At the SevenNet-l3i5 (machine-learned potential) level, In6NP4As in P3m1 shows a minimum optical phonon frequency ω_min at the Γ point (imaginary modes negative) of 34.91 cm⁻¹. At the PET-OMat-S (machine-learned potential) level, orthorhombic Zn2Hg3SeTe4 in Immm shows a minimum optical phonon frequency ω_min at the Γ point (imaginary modes negative) of -93.20 cm⁻¹. At the DFT (LDA) level, rhombohedral carbonyl sulfide in R3m (pressurized to 2 GPa) shows a minimum optical phonon frequency ω_min at the Γ point (imaginary modes negative) of 152.1 cm⁻¹. According to MACE-MPA-0 (machine-learned potential), monoclinic CrPt2 in Cm has a minimum optical phonon frequency ω_min at the Γ point (imaginary modes negative) of 39.16 cm⁻¹.